formula	symmetry	functional	magnetic moment [Bohr magnetons per atom]
Mo4Zr9O3	#194	HSE06	0.0